Calculated properties

MgAuGa (F-43m); r²SCAN; states at the Fermi level: 0.37 per eV per atom
ordered Zr0.5Ti0.5Mo7 (Cmmm, No. 65); r²SCAN; states at the Fermi level: 0.50 per eV per atom
Np3Si2 (P4/mbm, No. 127); r²SCAN; states at the Fermi level: 0.80 per eV per atom
Sc4CoNi2Au (R-3m, No. 166); r²SCAN; states at the Fermi level: 0.52 per eV per atom